{"formula": "LiCuInAlSe4", "sg": "I-4", "xc": "HSE", "maximum zone-centre phonon frequency ω_max of the modelled cell [cm-1]": 371.7, "excess enthalpy over a mechanical mixture of I-4 Cu2InAlSe4 and I-4 Li2InAlSe4 [meV atom⁻¹]": 5.001}
{"formula": "Ag3BiSe4", "sg": "C2/m", "xc": "DFT-LDA", "DOS within ~0.2 eV of E_F [states/eV per atom]": 0.382}
{"formula": "Fr2KYI6", "sg": "Fm-3m", "xc": "GGA-PBEsol", "volume per atom [A^3/atom]": 49}
{"formula": "PtAsS", "sg": "Pmn21", "xc": "r²SCAN+rVV10", "DOS within ~0.2 eV of E_F [states/eV per atom]": 0.564}
{"formula": "SrCu2SiSe2Te2", "sg": "C2", "xc": "r²SCAN", "volume per atom [A^3/atom]": 26}
{"formula": "TaRu4CN4", "sg": "P3m1", "case": "on the lattice of TaMo4CN4", "xc": "HSE", "DOS within ~0.2 eV of E_F [states/eV per atom]": 0.540}
{"formula": "LaAlSeS", "sg": "Pm", "xc": "mBEEF", "E_f [eV per atom]": -1.5}
{"formula": "Cs3F2Br", "sg": "P-3m1", "case": "-3% biaxial strain in the (10-10) plane", "xc": "r²SCAN", "volume per atom [A^3/atom]": 32}
{"formula": "ScAl2N3", "sg": "Imm2", "xc": "PET-OMat-S (machine-learned potential)", "polycrystalline shear modulus in the Voigt-Reuss-Hill approximation [GPa]": 76.97, "VRH-averaged elastic modulus E [GPa]": 200.3, "polycrystalline Poisson's ratio ν (Hill average)": 0.301, "polycrystalline longitudinal elastic wave velocity v_l [km s⁻¹]": 9.076, "isotropic aggregate V_S [km s⁻¹]": 4.843, "elastic-constant Debye temperature T_D [K]": 705.8}
{"formula": "CdZnSeTe", "sg": "I212121", "case": "at 2 GPa", "xc": "HSE", "a [Å]": 6.084, "b-axis lattice constant [Å]": 6.096, "unit-cell parameter c [Å]": 11.99, "ρ_calc [g/cm³]": 5.740, "average nearest-neighbor distance ⟨d_NN⟩ [Å]": 2.553, "d_min(Cd–first shell) [Å]": 2.663}
{"formula": "BAl6P6As", "sg": "R3m", "xc": "HSE", "calculated VBM–CBM gap [eV]": 1.4}
{"formula": "CuS2Cl", "sg": "C2221", "xc": "vdW-DF3-opt2", "direction-averaged hole mass m_h (harmonic mean) [mₑ]": 1.154, "maximum zone-centre phonon frequency ω_max of the modelled cell [cm-1]": 624.1}
{"formula": "Sc3HgGa2", "sg": "P4/mmm", "xc": "PET-OMAD-S (machine-learned potential)", "lowest q = 0 optical phonon frequency ν_opt (minus sign if imaginary) [cm-1]": 70.63}
{"formula": "Ag3NbS2TeSe", "sg": "Cm", "case": "+2% biaxial strain in the (001) plane", "xc": "r²SCAN", "volume per atom [A^3/atom]": 30}
{"formula": "LuGaAl2O6", "sg": "R3m", "xc": "GGA-PBEsol", "calculated VBM–CBM gap [eV]": 2.8}
{"formula": "Y2GeC", "sg": "R-3m", "xc": "LDA (VWN)", "DOS within ~0.2 eV of E_F [states/eV per atom]": 0.345, "average Fermi velocity [10⁵ m/s]": 5.227}